Simulation summary

atomic Pt adsorbed on Pt(111) was studied in r2SCAN+rVV10//rev-vdW-DF2 (remark: the same calculation in rev-vdW-DF2 missed its lab check), where its formation energy with respect to Pt(s) equals 1.13 eV.
CH<sub>3</sub>C(CH)NCH adsorbate on CoSi<sub>2</sub>(111), Si-terminated was studied in RPBE//rev-vdW-DF2 (remark: the same calculation in rev-vdW-DF2 missed its lab check), where its formation energy w.r.t. CH<sub>4</sub>(g) + NH<sub>3</sub>(g) + H<sub>2</sub>(g) equals 6.00 eV.
Within HSE06 (relaxed in HSE06), F on O's site in amorphous InGaZnO4 (cooled at 270 K/ps) (mean over sites, Fermi level at the conduction band minimum, against ½F2 and ½O2) (remark: a learned potential made the glass; not checked against measurements; some of its traps are shallow in r2SCAN, and may ionise in a larger cell) is found to have an E^f (q = -1) of 0.40 eV.
Within HISS, H_i point defect near the interface of a-Hf<sub>0.5</sub>Zr<sub>0.5</sub>O<sub>2</sub> on a-SiO<sub>2</sub> (0.1 Å from interface 1 in a-Hf<sub>0.5</sub>Zr<sub>0.5</sub>O<sub>2</sub>, bonded to 1 O for q = +1 and to 1 Hf for q = -1, E<sub>F</sub> at the VBM of a-Hf<sub>0.5</sub>Zr<sub>0.5</sub>O<sub>2</sub>, relative to H<sub>2</sub> molecules) (remark: one site in one model; includes a wider rearrangement of the stack; not converged with the cell's size; not checked against measurements) is found to have a defect formation energy E<sub>f</sub> for q = -1 of 4.72 eV.
Within HSE, interstitial H near the interface of ZrO<sub>2</sub>/SiO<sub>2</sub> on Si(001) (1.7 Å into the amorphous SiO2 from interface 1, the upper (001) face of Si against SiO2, bonded to 1 O at charge +1, bonded to 1 Si at charge -1, Fermi level at the VBM of Si, against H2 molecules) (remark: one site in one model; not converged with the cell's size; its depth differs with its charge; not checked against measurements) is found to have a defect formation energy E<sub>f</sub> for q = -1 of 1.83 eV.
PH adsorbed on the Ru (0001) facet was studied in RPBE//rev-vdW-DF2 (remark: the same calculation in rev-vdW-DF2 missed its lab check), where its ΔE<sub>f</sub> [PH<sub>3</sub>(g)/H<sub>2</sub>(g) reference] equals -1.74 eV.
Within RPBE//rev-vdW-DF2, Si-precovered Mo(321) (16.2 Si per nm²) with adsorbed MoCl (slab cell with a surface area of 1.11 nm²) (remark: the same calculation in rev-vdW-DF2 missed its lab check on clean surfaces) is found to have an E<sub>form</sub> (ref. Mo(s), HCl(g), H<sub>2</sub>(g)) of -1.16 eV.
Within r2SCAN+rVV10//rev-vdW-DF2, CH<sub>2</sub>C(CH)CH<sub>2</sub>/IrAl(110) with mixed Al/Ir termination (remark: the same calculation in rev-vdW-DF2 missed its lab check) is found to have a ΔE<sub>f</sub> [CH<sub>4</sub>(g)/H<sub>2</sub>(g) reference] of 4.44 eV.
Within HSE06 (relaxed in HSE06), O_i in a-In-Ga-O (In:Ga = 3:1) (at a site where it rests at charge 0 as a peroxide ion, with O bonded to In at 2.12 Å, In at 2.13 Å, In at 2.63 Å, and O bonded to In at 2.16 Å, In at 2.41 Å, In at 2.54 Å, Fermi level at the conduction band minimum, against ½O2) (remark: a learned potential made the glass; not checked against measurements, and a related check on crystals missed; one site in one model) is found to have an E^f (q = 0) of 0.86 eV, an E^f (q = -1) of 0.81 eV and an E^f (q = -2) of -0.22 eV.
O_i in a-In-Ga-Zn-O (In:Ga:Zn = 1:1:4) (at a site where it rests at charge 0 as a peroxide ion, with O bonded to Zn at 1.94 Å, Zn at 1.94 Å, In at 2.54 Å, and O bonded to In at 2.12 Å, Zn at 2.21 Å, Fermi level at the conduction band minimum, against ½O2) was studied in DD-PBE0 (remark: a learned potential made the glass; not checked against measurements, and a related check on crystals missed; a single hole may be bound too weakly; one site in one model; a lower form of another sort isn't counted), where its E^f (q = -1) equals -0.04 eV.
Within r2SCAN+rVV10//rev-vdW-DF2, Cu(CH<sub>3</sub>) adsorbed on the Cu (111) facet (remark: the same calculation in rev-vdW-DF2 missed its lab check) is found to have an E<sub>form</sub> (ref. Cu(s), CH<sub>4</sub>(g), H<sub>2</sub>(g)) of 1.56 eV.
Within r2SCAN+rVV10//rev-vdW-DF2, adsorbed cyclo[CH<sub>2</sub>CH<sub>2</sub>CHCHCH] on the Al-terminated Al<sub>3</sub>Ti(110) surface (remark: the same calculation in rev-vdW-DF2 missed its lab check) is found to have a ΔE<sub>f</sub> [CH<sub>4</sub>(g)/H<sub>2</sub>(g) reference] of 5.32 eV.
Within optB88-vdW//rev-vdW-DF2, AlH(iPr-amd) adsorbed on Al-terminated θ-CuAl2(001) (iPr-amd: N,N'-diisopropylacetamidinate) (remark: the same calculation in rev-vdW-DF2 missed its lab check) is found to have a ΔE<sub>form</sub> (ref. Al(s), CH<sub>4</sub>(g), NH<sub>3</sub>(g), H<sub>2</sub>(g)) of 4.29 eV.
CH<sub>3</sub>N(CH<sub>3</sub>)CCH<sub>2</sub>/NiAl(110) with mixed Al/Ni termination was studied in rev-vdW-DF2 (remark: this method missed its lab check), where its formation energy w.r.t. CH<sub>4</sub>(g) + NH<sub>3</sub>(g) + H<sub>2</sub>(g) equals 3.86 eV.
OSiO adsorbed on Si-terminated MnP-type RhSi(011) (axes b < a < c) was studied in optB88-vdW//rev-vdW-DF2 (remark: the same calculation in rev-vdW-DF2 missed its lab check), where its formation energy w.r.t. H<sub>2</sub>O(g) + SiH<sub>4</sub>(g) + H<sub>2</sub>(g) equals -2.85 eV.
O-precovered Rh(111) (6.0 O per nm²) with adsorbed CHCO (slab cell with a surface area of 1.01 nm²) was studied in RPBE//rev-vdW-DF2 (remark: the same calculation in rev-vdW-DF2 missed its lab check on clean surfaces), where its formation energy w.r.t. CH<sub>4</sub>(g) + H<sub>2</sub>O(g) + H<sub>2</sub>(g) equals 3.94 eV and its change in adsorption energy relative to the clean surface (positive = weaker binding) equals 0.68 eV.
Within optB88-vdW//rev-vdW-DF2, F-precovered Ir(111) (13.6 F per nm²) with adsorbed NH<sub>2</sub>NH (slab cell with a surface area of 1.03 nm²) (remark: the same calculation in rev-vdW-DF2 missed its lab check on clean surfaces) is found to have a ΔE<sub>f</sub> [NH<sub>3</sub>(g)/H<sub>2</sub>(g) reference] of -1.01 eV and a change in adsorption energy relative to the clean surface (positive = weaker binding) of -1.42 eV.
CCHCHCHCHC adsorbed on Si-terminated Mo3Si(110) was studied in rev-vdW-DF2 (remark: this method missed its lab check), where its ΔE<sub>f</sub> [CH<sub>4</sub>(g)/H<sub>2</sub>(g) reference] equals 6.91 eV.
an O vacancy near the interface of Al2O3 on cation-terminated In0.5Ga0.5As(001) (4.5 Å into the amorphous Al2O3 from interface 2, the lower cation-terminated (001) face of In0.5Ga0.5As against Al2O3, at a site bonded to 3 Al, Fermi level at the VBM of In0.5Ga0.5As, against O2 molecules) was studied in HISS (remark: one site in one model; a lower structure may be missing; not checked against measurements), where its defect formation energy E<sub>f</sub> for q = +2 equals 2.55 eV.
Within optB88-vdW//rev-vdW-DF2, atomic P adsorbed on Ru/Si-terminated CsCl-type RuSi(110) (remark: the same calculation in rev-vdW-DF2 missed its lab check) is found to have a ΔE<sub>f</sub> [PH<sub>3</sub>(g)/H<sub>2</sub>(g) reference] of -0.76 eV.
Cl occupying the oxygen site in a-In<sub>2</sub>O<sub>3</sub> (mean over sites, E<sub>F</sub> = E<sub>CBM</sub>, vs. ½Cl<sub>2</sub> and ½O<sub>2</sub>) was studied in HISS (remark: a learned potential made the glass; not checked against measurements; some sites trap no further electrons), where its E^f (q = +1) equals 1.66 eV.
Mo((CH3)3CN) adsorbed on Si-terminated tetragonal MoSi2(112) was studied in optB88-vdW//rev-vdW-DF2 (remark: the same calculation in rev-vdW-DF2 missed its lab check), where its ΔE<sub>form</sub> (ref. Mo(s), CH<sub>4</sub>(g), NH<sub>3</sub>(g), H<sub>2</sub>(g)) equals 2.04 eV.
H_i near the SiO<sub>2</sub>/4H-SiC(1-100) interface (0.1 Å into the 4H-SiC from interface 1, bonded to 1 O at charge +1, bonded to 1 O at charge -1, Fermi level at the VBM of 4H-SiC, against H2 molecules) was studied in HISS (remark: one site in one model; not checked against measurements), where its defect formation energy E<sub>f</sub> for q = 0 equals 0.97 eV.
Within r²SCAN, H_i in a-In-Ga-Zn-O (In:Ga:Zn = 2:3:1) (site mean, E<sub>F</sub> set to the CBM, μ = ½E(H<sub>2</sub>)) (remark: a learned potential made the glass; not checked against measurements) is found to have an E^f (q = +1) of -0.85 eV and an energy of formation at charge -1, taking only the hydride form for charge -1 of 1.17 eV.